First-principles data

r2SCAN gives a Ga atom (bonded to 4 O; 2.22 Å from the defect) at an O vacancy (charge +2; the missing O was bonded to 2 Ga and 1 Zn; nearest metals Zn at 2.0 Å, Ga at 2.2 Å, Ga at 2.9 Å, Zn at 3.3 Å and Ga at 3.5 Å) in amorphous Ga-Zn-O with Ga:Zn = 1:1 (remark: not checked against measurements; a learned potential made the glass; without the cell's charged background, about 0.2 eV higher per unit of positive charge; with the core hole its sign may differ) a Ga 1s BE shift (initial state only) vs. mean Ga BE of the defect-free film of 0.45 eV and a Ga 1s binding energy shift in the initial-state approximation, relative to the same atom without the defect of 0.39 eV.

r2SCAN gives a Ga atom (bonded to 4 O; 3.59 Å from the defect) at interstitial H (charge -1; as H on metal; nearest metals Ga at 1.6 Å, Ga at 2.3 Å, Ga at 2.6 Å, Ga at 3.0 Å and Ga at 3.2 Å) in amorphous Ga-Zn-O with Ga:Zn = 5:1 (remark: not checked against measurements; a learned potential made the glass; usually not the lowest form at this charge; without the cell's charged background, about 0.2 eV higher per unit of positive charge; with the core hole its sign may differ) a Ga 1s BE shift (initial state only) vs. mean Ga BE of the defect-free film of 0.13 eV and a Ga 1s binding energy shift in the initial-state approximation, relative to the same atom without the defect of -0.22 eV.

r2SCAN predicts that a Ga atom (bonded to 4 O; 3.91 Å from the defect) at interstitial H (charge +1; as a hydroxyl; nearest metals Ga at 2.3 Å, Ga at 2.5 Å, Ga at 2.5 Å, Ga at 2.9 Å and Zn at 3.0 Å) in a-In–Ga–Zn–O with cation ratio In:Ga:Zn = 2:3:1 (remark: not checked against measurements; a learned potential made the glass; includes a lasting rearrangement of the glass; without the cell's charged background, about 0.2 eV higher per unit of positive charge; with the core hole its sign may differ) has a Ga 1s BE shift (initial state only) vs. mean Ga BE of the defect-free film of 0.19 eV and a Ga 1s binding energy shift in the initial-state approximation, relative to the same atom without the defect of 0.10 eV.

r2SCAN gives a Ga atom (bonded to 4 O; 3.85 Å from the defect) at an O vacancy (charge +2; the missing O was bonded to 3 Ga; nearest metals Ga at 2.1 Å, Ga at 2.3 Å, Ga at 2.7 Å, Ga at 2.7 Å and Ga at 3.8 Å) in amorphous In-Ga-O with In:Ga = 1:5 (remark: not checked against measurements; a learned potential made the glass; without the cell's charged background, about 0.2 eV higher per unit of positive charge; with the core hole its sign may differ) a Ga 1s BE shift (initial state only) vs. mean Ga BE of the defect-free film of 0.28 eV and a Ga 1s binding energy shift in the initial-state approximation, relative to the same atom without the defect of 0.50 eV.

r2SCAN predicts that a Ga atom (bonded to 4 O; 3.30 Å from the defect) at an O vacancy (charge +2; the missing O was bonded to 2 Ga and 2 Zn; nearest metals Ga at 1.7 Å, Zn at 2.1 Å, Ga at 2.5 Å, Zn at 2.7 Å and Ga at 3.1 Å) in low-density amorphous InGaZnO4 (4.75 g/cm³) (remark: not checked against measurements; a learned potential made the glass; includes a lasting rearrangement of the glass; without the cell's charged background, about 0.2 eV higher per unit of positive charge; with the core hole its sign may differ) has a Ga 1s BE shift (initial state only) vs. mean Ga BE of the defect-free film of 0.20 eV and a Ga 1s binding energy shift in the initial-state approximation, relative to the same atom without the defect of 0.10 eV.

r2SCAN gives a Ga atom (bonded to 6 O; 3.53 Å from the defect) at an O vacancy holding one H (charge +1; as H on metal; the missing O was bonded to 3 Ga; nearest metals Ga at 1.6 Å, Ga at 2.8 Å, Ga at 3.0 Å, Ga at 3.1 Å and Ga at 3.3 Å) in Ga2O3 with an amorphous structure (remark: not checked against measurements; a learned potential made the glass; without the cell's charged background, about 0.2 eV higher per unit of positive charge; with the core hole its sign may differ) a Ga 1s BE shift (initial state only) vs. mean Ga BE of the defect-free film of -0.03 eV and a Ga 1s binding energy shift in the initial-state approximation, relative to the same atom without the defect of -0.13 eV.

r2SCAN gives a Ga atom (bonded to 4 O; 3.72 Å from the defect) at an O vacancy holding one H (charge -1; as H on metal; the missing O was bonded to 2 In and 2 Ga; nearest metals In at 1.8 Å, Ga at 2.0 Å, In at 2.1 Å, Ga at 2.5 Å and Ga at 3.7 Å) in amorphous In-Ga-O with In:Ga = 1:2 (remark: not checked against measurements; a learned potential made the glass; metals trap two of the electrons, and in HSE06 such forms are almost never as stable as charge +1; without the cell's charged background, about 0.2 eV higher per unit of positive charge; with the core hole its sign may differ) a Ga 1s BE shift (initial state only) vs. mean Ga BE of the defect-free film of 0.27 eV and a Ga 1s binding energy shift in the initial-state approximation, relative to the same atom without the defect of -0.14 eV.

r2SCAN gives a Ga atom (bonded to 4 O; 2.97 Å from the defect) at an O vacancy (charge 0; the missing O was bonded to 2 Ga and 1 Zn; nearest metals Ga at 1.6 Å, Ga at 1.9 Å, Zn at 2.6 Å, Ga at 3.0 Å and Ga at 3.1 Å) in amorphous In-Ga-Zn oxide (In:Ga:Zn = 1:2:1) (remark: not checked against measurements; a learned potential made the glass; with the core hole its sign may differ) a Ga 1s BE shift (initial state only) vs. mean Ga BE of the defect-free film of 0.11 eV and a Ga 1s binding energy shift in the initial-state approximation, relative to the same atom without the defect of 0.03 eV.

r2SCAN predicts that a Ga atom (bonded to 4 O; 3.94 Å from the defect) at an O vacancy (charge 0; the missing O was bonded to 2 Ga and 1 Zn; nearest metals Ga at 1.4 Å, Ga at 1.7 Å, Zn at 2.1 Å, Ga at 3.5 Å and Ga at 3.8 Å) in amorphous Ga-Zn-O with Ga:Zn = 2:1 (remark: not checked against measurements; a learned potential made the glass; with the core hole its sign may differ) has a Ga 1s BE shift (initial state only) vs. mean Ga BE of the defect-free film of 0.25 eV and a Ga 1s binding energy shift in the initial-state approximation, relative to the same atom without the defect of 0.06 eV.

r2SCAN predicts that a Ga atom (with a share of the trapped electrons; neighbours O at 1.85, 2.01 and 2.08 Å; nearest metal Zn at 2.57 Å; 1.59 Å from the defect) at an O vacancy with one H 2.1 Å away (charge -1; as H on metal; the missing O was bonded to 1 In, 1 Ga and 1 Zn; the metals nearest to the vacant site are Zn at 1.5 Å, Ga at 1.6 Å, In at 2.4 Å, Ga at 3.1 Å and Zn at 3.3 Å) in a-In–Ga–Zn–O with cation ratio In:Ga:Zn = 1:3:2 (remark: not checked against measurements; a learned potential made the glass; the structure isn't a minimum in HSE06; metals trap two of the electrons, and in HSE06 such forms are almost never as stable as charge +1; without the cell's charged background, about 0.2 eV higher per unit of positive charge; with the core hole its sign may differ) has a Ga 1s BE shift (initial state only) vs. mean Ga BE of the defect-free film of 0.06 eV and a Ga 1s binding energy shift in the initial-state approximation, relative to the same atom without the defect of -0.13 eV.

r2SCAN gives a Ga atom (bonded to 4 O; 3.81 Å from the defect) at an O vacancy with one H 3.1 Å away (charge -1; as H on metal; the missing O was bonded to 3 Ga; the metals nearest to the vacant site are Ga at 1.6 Å, Ga at 2.3 Å, Ga at 2.6 Å, Ga at 3.0 Å and Zn at 3.2 Å) in amorphous In-Ga-Zn oxide (In:Ga:Zn = 1:4:1) (remark: not checked against measurements; a learned potential made the glass; it may ionize in a larger cell; metals trap two of the electrons, and in HSE06 such forms are almost never as stable as charge +1; includes a lasting rearrangement of the glass; without the cell's charged background, about 0.2 eV higher per unit of positive charge; with the core hole its sign may differ) a Ga 1s BE shift (initial state only) vs. mean Ga BE of the defect-free film of 0.48 eV and a Ga 1s binding energy shift in the initial-state approximation, relative to the same atom without the defect of 0.20 eV.

r2SCAN predicts that a Ga atom (bonded to 6 O; 3.74 Å from the defect) at an O vacancy with one H 3.2 Å away (charge -1; as H on metal; the missing O was bonded to 3 In and 1 Ga; the metals nearest to the vacant site are Ga at 1.7 Å, In at 1.8 Å, In at 2.5 Å, Ga at 3.6 Å and Ga at 3.7 Å) in amorphous In-Ga-O with In:Ga = 1:1 (remark: not checked against measurements; a learned potential made the glass; metals trap two of the electrons, and in HSE06 such forms are almost never as stable as charge +1; without the cell's charged background, about 0.2 eV higher per unit of positive charge; with the core hole its sign may differ) has a Ga 1s BE shift (initial state only) vs. mean Ga BE of the defect-free film of 0.31 eV and a Ga 1s binding energy shift in the initial-state approximation, relative to the same atom without the defect of 0.03 eV.

r2SCAN predicts that a Ga atom (bonded to 4 O; 3.94 Å from the defect) at interstitial H (charge +1; as a hydroxyl; nearest metals In at 2.6 Å, In at 2.6 Å, In at 2.6 Å, Ga at 2.7 Å and In at 2.8 Å) in a-In–Ga–Zn–O with cation ratio In:Ga:Zn = 3:1:1 (remark: not checked against measurements; a learned potential made the glass; includes a lasting rearrangement of the glass; without the cell's charged background, about 0.2 eV higher per unit of positive charge; with the core hole its sign may differ) has a Ga 1s BE shift (initial state only) vs. mean Ga BE of the defect-free film of 0.18 eV and a Ga 1s binding energy shift in the initial-state approximation, relative to the same atom without the defect of -0.01 eV.

r2SCAN predicts that a Ga atom (bonded to 4 O; 3.55 Å from the defect) at an O vacancy (charge 0; the missing O was bonded to 1 Ga and 2 Zn; nearest metals Zn at 1.6 Å, Ga at 1.6 Å, Zn at 2.1 Å, Zn at 3.3 Å and Ga at 3.3 Å) in a-In–Ga–Zn–O with cation ratio In:Ga:Zn = 1:1:2 (remark: not checked against measurements; a learned potential made the glass; includes a lasting rearrangement of the glass; with the core hole its sign may differ) has a Ga 1s BE shift (initial state only) vs. mean Ga BE of the defect-free film of -0.04 eV and a Ga 1s binding energy shift in the initial-state approximation, relative to the same atom without the defect of 0.17 eV.